With r2SCAN+rVV10, we obtain for KTlBi2 (P-3m1) a cell volume per atom of 37.6 Å3/atom.
Calculations on Ti₂Nb₂O₉ (Pmmn, No. 59) with r²SCAN yield a cell volume per atom of 14.2 Å3/atom.
Calculations on PtPaSe (P4/nmm, No. 129) with r2SCAN+rVV10 yield a cell volume per atom of 21.4 Å3/atom.
Calculations on double perovskite Ba₂InSbO₆ with HSE06 yield a cell volume per atom of 14.2 Å3/atom.
With HSE06, we obtain for Al₄Ir₂O₉ (P3̄c1, No. 165) a cell volume per atom of 9.3 Å3/atom.
With r2SCAN+rVV10, we obtain for LiVMoO6 (R3) a cell volume per atom of 10.8 Å3/atom.
With HSE06+D3, we obtain for RaSnS₃ (Pnma, No. 62) a cell volume per atom of 24.5 Å3/atom.
With r²SCAN, we obtain for Re2BeB3 (P3m1) a cell volume per atom of 9.5 Å3/atom.
With GGA-PBEsol, we obtain for Ti₄Nb₂GaAlH₂ (Amm2, No. 38) a cell volume per atom of 13.3 Å3/atom.
Calculations on Ga₁₉Sb₁₅P₄ (R3, No. 146) with r²SCAN yield a cell volume per atom of 26.8 Å3/atom.
With r2SCAN+U, we obtain for Ac₃BiFe₄O₁₂ (R3, No. 146) a cell volume per atom of 12.6 Å3/atom.
Calculations on Pr₂BC₂ (I4/mmm, No. 139) with r²SCAN yield a cell volume per atom of 16.6 Å3/atom.
Calculations on Pd₂AgHg (P4/mmm, No. 123) with r²SCAN yield a cell volume per atom of 16.8 Å3/atom.
Calculations on Cs₅CuNi₂Al₂O₁₀ (P1, No. 1) with HSE06 yield a cell volume per atom of 21.2 Å3/atom.
Calculations on LiHf₆N₈ (Fm3̄m, No. 225) with r²SCAN yield a cell volume per atom of 11.7 Å3/atom.
Calculations on Sn4Ge4SeS7 (P21) with rev-vdW-DF2 yield a cell volume per atom of 23.1 Å3/atom.
With r2SCAN+rVV10, we obtain for Ag₃Ge₂Si₃P₆ (I4̄3m, No. 217) a cell volume per atom of 18.8 Å3/atom.
With r²SCAN, we obtain for KNa₉In₂O₈ (Pnma, No. 62) a cell volume per atom of 14.7 Å3/atom.
Calculations on BaBO₃ (Pnma, No. 62) with r²SCAN yield a cell volume per atom of 15.8 Å3/atom.
With rev-vdW-DF2, we obtain for Na8Pd4TeS7 (Pm) a cell volume per atom of 20.8 Å3/atom.
Calculations on Na₂Cu₄TiWTe₈ (I4̄m2, No. 119) with r²SCAN yield a cell volume per atom of 33.0 Å3/atom.
Calculations on SrMg₂(PO₄)₂ (P3̄, No. 147) with r²SCAN yield a cell volume per atom of 14.3 Å3/atom.
With HSE06, we obtain for CsScBr₄ (P2₁/c, No. 14) a cell volume per atom of 39.6 Å3/atom.
With HSE06, we obtain for Bi₃InTa₄O₁₆ (P1, No. 1) a cell volume per atom of 13.2 Å3/atom.
With r2SCAN+U, we obtain for TaVO₄ (I4₁/a, No. 88) a cell volume per atom of 11.1 Å3/atom.
Calculations on ZrTaC₂ (R3̄m, No. 166) with GGA-PBEsol yield a cell volume per atom of 11.7 Å3/atom.
With r2SCAN+U+rVV10, we obtain for Li₂CuO₃ (C2/m, No. 12) a cell volume per atom of 8.2 Å3/atom.
Calculations on BeSnSb2 (I-42d) with HSE06+D3 yield a cell volume per atom of 26.5 Å3/atom.
Calculations on RuIn₃ (P4₂/mnm, No. 136) with r²SCAN yield a cell volume per atom of 22.5 Å3/atom.
With HSE06+D3, we obtain for ZnIn₂SiSb₄ (I4̄2m, No. 121) a cell volume per atom of 29.7 Å3/atom.
Calculations on CuAu2TaTe4 (P-42c) with r²SCAN yield a cell volume per atom of 29.4 Å3/atom.
Calculations on Na3PO4 (Pmn21) with GGA-PBEsol yield a cell volume per atom of 13.7 Å3/atom.